Simulation summary

Within GGA-PBEsol, BeMg2SeTe2 in #44 is found to have a calculated band-gap energy of 1.59 eV.
Mg3Pt3Ga2 in #71 was studied in PET-OMat-S (machine-learned potential), where its min. optical phonon freq. at Γ (imag. as negative) equals 60.98 cm-1.
HfTe3 in #63 was studied in r2SCAN+D3(BJ), where its V/N equals 29.4 Å3/atom.
Within r²SCAN, ordered Ga0.8Al0.2As0.2P0.8 in #44 (+4.5% shear, axes [100] and [010]) is found to have a directionally averaged hole effective mass (harmonic mean) of 0.240 m_e, a strain-induced change in total energy of 5.054 meV atom⁻¹ and a stress in shear of 1.739 GPa.
Within GGA-PBEsol, Ag6PNbS8 in #115 is found to have a formation enthalpy of -0.28 eV/atom.
Cs2Rh2NiS4 in #67 (ε_biax = -1.6% in the (001) plane) was studied in r²SCAN, where its calculated band-gap energy equals 0.32 eV.
CaPS3 in R-3 was studied in rev-vdW-DF2, where its directionally averaged hole effective mass (harmonic mean) equals 1.428 m_e.
BAl3Sb2As2 in #35 was studied in rev-vdW-DF2 (remark: doubtful: it includes the strain energy of another functional's geometry), where its formation enthalpy equals -0.06 eV/atom.